Within r²SCAN, the (103) surface of MgNi2Si2 [I4/mmm] (no spin) is found to have a vacuum work function of 4.5 eV.
Within r²SCAN, a (11-20)-oriented Li2Pd surface [P6/mmm, hexagonal] is found to have a vacuum work function of 3.1 eV.
a (001)-oriented N4Y3Zr2 surface [C2/m, monoclinic] was studied in r²SCAN, where its vacuum work function equals 3.6 eV.
a (110)-oriented CrNiP surface [Pnma, orthorhombic] was studied in r²SCAN, where its vacuum work function equals 4.7 eV.
Within r²SCAN, the (110) surface of LaPt2GaSi [P4/nmm] is found to have a vacuum work function of 3.6 eV.
a (001)-oriented Ga5NiRh6 surface [Immm, orthorhombic] was studied in r²SCAN, where its vacuum work function equals 4.9 eV.
a (20-1)-oriented CoNiTb3 surface [C2/m, monoclinic] was studied in r²SCAN, where its vacuum work function equals 2.8 eV.
Within r²SCAN, a (111)-oriented Al2SiTi surface [I4/mmm, tetragonal] is found to have a vacuum work function of 4.2 eV.
Within r²SCAN, a (10-13)-oriented NiP2Th2 surface [P6_3/mmc, hexagonal] (no spin) is found to have a vacuum work function of 3.3 eV.
Within r²SCAN, a (0001)-oriented MnRu3Y2 surface [P6_3/mmc, hexagonal] is found to have a vacuum work function of 2.7 eV.
Within r²SCAN, a (11-23)-oriented GeMn surface [P6_3/mmc, hexagonal] is found to have a vacuum work function of 4.3 eV.
a (411)-oriented NdTh8 surface [I4/mmm, tetragonal] was studied in r²SCAN, where its vacuum work function equals 3.3 eV.
a (110)-oriented Co5MgTi4 surface [P4/mmm, tetragonal] was studied in r²SCAN, where its vacuum work function equals 4.2 eV.
Within r²SCAN, a (331)-oriented Heusler Co2FeGe surface is found to have a vacuum work function of 4.3 eV.
Within r²SCAN, a (001)-oriented GeMnZn surface [P4/nmm, tetragonal] is found to have a vacuum work function of 4.6 eV.
a (211)-oriented Sb2Ti surface [I4/mcm, tetragonal] was studied in r²SCAN, where its vacuum work function equals 4.4 eV.
a (112)-oriented AsGaNi5 surface [P4/mmm, tetragonal] (no spin) was studied in r²SCAN, where its vacuum work function equals 4.9 eV.
Within r²SCAN, a (111)-oriented Be3Fe surface [Pm-3m, cubic] is found to have a vacuum work function of 5.1 eV.
a (001)-oriented Al2O5V surface [Cmcm, orthorhombic] was studied in r²SCAN+rVV10, where its vacuum work function equals 5.7 eV.
Within r²SCAN, a (001)-oriented FeMn2 surface [I4/mmm, tetragonal] is found to have a vacuum work function of 3.8 eV.
Within r²SCAN, a (103)-oriented IrLuPtSi2 surface [P4/nmm, tetragonal] is found to have a vacuum work function of 4.4 eV.
The (11-20) surface of ScNi5 [P6/mmm] was studied in r²SCAN, where its vacuum work function equals 4.4 eV.
a (100)-oriented GaNiSn surface [F-43m, cubic] (no spin) was studied in r²SCAN, where its vacuum work function equals 4.3 eV.
a (013)-oriented FeMn3 surface [Pmmm, orthorhombic] was studied in r²SCAN, where its vacuum work function equals 4.1 eV.